Simulation summary

Ni$_4$PtFe$_3$Mn$_2$ (P4mm) | MACE-MPA-0 (machine-learned potential) | G$_{VRH}$: 70.19 GPa | modulus of elasticity (Hill average): 181.4 GPa | stiffness matrix element C11: 238.3 GPa | stiffness matrix element C12: 40.51 GPa | stiffness matrix element C13: 143.5 GPa | stiffness matrix element C33: 232.5 GPa
PbSi$_3$CGe$_3$ (Pmm2) | GFN1-xTB (tight binding) | G$_{VRH}$: 37.95 GPa | modulus of elasticity (Hill average): 98.62 GPa
GeZnSn$_2$O$_6$ (R3) | SevenNet-0 (machine-learned potential) (remark: doubtful: it relaxed to a cell whose proportions differ from the given one's by over 8%) | G$_{VRH}$: 13.79 GPa | modulus of elasticity (Hill average): 36.24 GPa | stiffness matrix element C11: 143.8 GPa | stiffness matrix element C12: 60.59 GPa | stiffness matrix element C13: 9.24 GPa | stiffness matrix element C33: 14.00 GPa
AuNi3In2 (P-6m2) | MACE-MPA-0 (machine-learned potential) | G$_{VRH}$: 41.29 GPa | modulus of elasticity (Hill average): 108.4 GPa | stiffness matrix element C11: 164.8 GPa | stiffness matrix element C12: 81.55 GPa | stiffness matrix element C13: 48.26 GPa | stiffness matrix element C33: 183.6 GPa